Formula  Symmetry  System  Functional  Remark  Result
rhombohedral GaInZnO4  R3m, No. 160  Mg incorporated on the In sublattice, growth conditions chosen to minimise the dopant's formation energy, chemical potentials of -4.85 eV (Mg) and -2.98 eV (In) referenced to the elements  r2SCAN with HSE06 band edges + a polaron self-interaction correction  not checked against measurements  defect formation energy at the valence band maximum (q = 0) 2.16 eV
gas-phase dissociative electron attachment e⁻ + Sb(vinyl) → Sb⁻ + C2H3  -  -  r2SCAN-D4//ωB97X-D3(BJ)  not checked against measurements  minimum energy thermochemically required for the reaction at 0 K 1.33 eV
amorphous Ga2O3  -  O atom (bonded to 3 Ga; 3.80 Å from the defect) at interstitial H (charge -1; as a hydroxyl; nearest metals Ga at 2.4 Å, Ga at 2.4 Å, Ga at 2.5 Å, Ga at 2.8 Å and Ga at 3.2 Å)  HSE06 on r2SCAN geometries  such values missed their lab check; a learned potential made the glass; metals trap two of the electrons, and in HSE06 such forms are almost never as stable as charge +1; includes a lasting rearrangement of the glass  C_Q(¹⁷O) 5.47 MHz
a-SiO2 (4.1 OH/nm²)  -  C atom (in a molecule with no bond to the surface; bonded to 3 H and C) of intact adsorbed BuOH, θ = 0.69 nm⁻²  HSE06 ΔSCF on r2SCAN+rVV10 geometries  its lab check passed, but had no case like this; one small patch, and a learned potential made the glass; the surface is metastable, as it has a lower form  C 1s binding energy (referenced to the vacuum level of the adsorbate-free surface, calibrated to one measured line) 289.45 eV